RPBE gives an O vacancy near the interface of GeO2 on Ge(001) (0.6 Å into the amorphous GeO2 from interface 1, total charge 0, reaction: Ge-Ge + H2O → Ge-OH + H-Ge) (remark: one path at one site in one model; an end point may not be fully relaxed; may include a change elsewhere in the stack; the path dips below its start; not checked against measurements) a forward activation energy of 0.44 eV and a reaction energy (negative = exothermic) of -0.41 eV.
RPBE//rev-vdW-DF2 gives the reaction NiCp(NO)(g) + 1/2 Si2Cl6(g) + 9/2 H2(g) → NiSi(s) + CpH(g) + 3 HCl(g) + NH3(g) + H2O(g) (remark: this method missed its lab check, putting depositions too far uphill) a reaction energy from total electronic energies of -2.03 eV, a ΔG_rxn (200 °C, each gas at 1 bar) of -1.87 eV, a ΔG_rxn (300 °C, each gas at 1 bar) of -1.94 eV and a ΔG_rxn (400 °C, each gas at 1 bar) of -2.00 eV.
r²SCAN+rVV10 gives the reaction [C4H9S]* + TaCl5 → Cl* + [C4H9S]TaCl4* at a full inhibitor layer of butanethiol (bound by BuSH → C4H9S* + ½ H2; 5.9 per nm²), less one molecule per cell, on clean Mo(110) (simulation cell cross-section 1.54 nm²) (remark: not checked against measurements; the top may be a constrained point on the way into the layer) an apparent barrier (transition state vs. separated reactants) of 0.37 eV.
harmonic transition-state theory on r²SCAN+rVV10//rev-vdW-DF2 gives the reaction Si(CH3)(OC(CF3)(CHC(CF3)(O)))* → hfac* + SiCH3* on Cu(111) (hfac: hexafluoroacetylacetonate) (remark: the same calculation in rev-vdW-DF2 missed its lab check on barriers) a log₁₀ of the forward rate constant k_f (s⁻¹) at 200 °C of 4.9, a log₁₀ of the forward rate constant k_f (s⁻¹) at 300 °C of 6.4, a log₁₀ of the forward rate constant k_f (s⁻¹) at 400 °C of 7.5 and a log10 of the reverse rate constant in s⁻¹ at 300 °C, per site at unit coverages of 10.3.
r2SCAN gives an O atom (bonded to 1 In and 2 Ga at 1.85 to 2.30 Å) in InGaZnO4 (amorphous, low density, 5.24 g/cm³) (non-defective cell, melt-quench realization 8) (remark: such values missed their lab check; a learned potential made the glass) a ¹⁷O quadrupole coupling constant (C_Q) of 5.36 MHz and a quadrupole asymmetry parameter η of 0.72.
r²SCAN+rVV10 predicts that one Si atom on free-standing graphene with a divacancy (remark: r2SCAN+rVV10 missed the one such barrier measured; a trap on the path costs more to leave; only between two bound sites, not for getting free) has a ΔE‡ for passage through the sheet (from the landing site) of 0.32 eV.
optB88-vdW//rev-vdW-DF2 predicts that the reaction RuH* → Ru* + H* on Ru(0001) (remark: this method puts whole depositions too far uphill) has a reaction energy at infinite separation of the adsorbed species of -0.22 eV.
r2SCAN gives an O atom (bonded to 2 Ga and 2 Zn; 3.89 Å from the defect) at an O vacancy (charge +2; the missing O was bonded to 2 Ga and 2 Zn; nearest metals Ga at 1.8 Å, Zn at 2.3 Å, Zn at 2.6 Å, Ga at 2.6 Å and Zn at 3.0 Å) in gallium zinc oxide (amorphous, 2 Ga per 1 Zn) (remark: not checked against measurements; a learned potential made the glass; includes a lasting rearrangement of the glass; without the cell's charged background, about 0.2 eV higher per unit of positive charge; with the core hole its sign may differ) an O 1s binding energy shift in the initial-state approximation, relative to the O mean in the pristine film of 0.18 eV and an O 1s binding energy shift in the initial-state approximation, relative to the same atom without the defect of 0.02 eV.
transition-state theory on ωB97M-V//r²SCAN+rVV10 predicts that the reaction [C7H17NO2Si]H* + MoO2Cl2 → [C7H17NO2Si]MoO2Cl* + HCl at a full inhibitor layer of (3-aminopropyl)triethoxysilane (bound by APTES + H* → SiC7H18NO2* + C2H6O; 1.4 per nm²) on OH-terminated amorphous SiO2 (4.1 OH nm⁻²) (at a gas pressure of 10 Pa, in a 1.45 nm² simulation cell) (remark: not checked against measurements; one patch of a glass that a learned potential made; the slab has a lower form; with estimated vibrations) has a log k (base 10, k in s⁻¹) for the surface reaction from the adsorbed state at 400 °C of 3.9.
r2SCAN gives interstitial boron (B(i)) in c-Si (lowest-energy configuration for each charge state) an algebraically smallest eigenvalue of P_ij, the elastic dipole tensor, in the -1 charge state with E_F at the valence-band edge (positive if the crystal expands) of -7.2 eV, a second-largest principal value of the elastic dipole tensor P_ij at q = -1 with the Fermi level at the valence band edge (positive sign for expansion) of -6.4 eV and a P_max(q = -1, E_F = E_VBM), largest eigenvalue of the elastic dipole tensor (positive = expansion) of 14.8 eV.
r²SCAN+rVV10 gives the reaction AlH2* + F* → Al vacancy + AlH2F(g) at a top Al atom (originally bonded to 3 O and 3 F) on fluorinated alpha-Al2O3(0001), 15.3 F/nm² (1.37 nm^2 surface supercell) (remark: not checked against measurements) an etch product desorption energy of 3.91 eV.
B2GP-PLYP-D3(BJ)//ωB97X-D3(BJ) gives gaseous WI5⁻ (triplet, anion of: tungsten pentaiodide) (remark: the singlet is spin-contaminated, so the true gap is probably about twice this) an E_el(S = 0) − E_el(S = 1) of 0.31 eV.